[r2SCAN+rVV10] α-cristobalite SiO2(101) with 4.9 single silanols per nm², band of the O-H stretch of weakly hydrogen-bonded OH bonded to Si (the lower in wavenumber of 2 such; one mode per cell) at the reacting site after the step Hf-O-H* + ZrCl4 → Hf-O-ZrCl3* + HCl (earlier: HfCl4 binds at O-H and loses Cl as HCl, then H2O replaces the grafted group's Cl with OH, releasing HCl (three times)), 1.6 nm² cell (remark: such values missed their lab check in r2SCAN+rVV10; the product may have lower forms; rough for a hydrogen-bonded group): anharmonic wavenumber estimated from a Morse potential = 3424 1/cm
[r2SCAN+rVV10] β-Si3N4(0001) covered with NH2 (6.0 nm⁻²) and NH (6.0 nm⁻²), band of the symmetric N-H stretch of hydrogen-bonded NH2 bonded to Si (one mode per cell) at the reacting site before the step N-MoF5* + NH3 → N-MoF4(NH2)* + HF (earlier: MoF6 binds at N-H and loses F as HF; one surface proton had also moved), 1.5 nm² cell (remark: such values missed their lab check in r2SCAN+rVV10; rough for a hydrogen-bonded group): anharmonic wavenumber estimated from a Morse potential = 3328 1/cm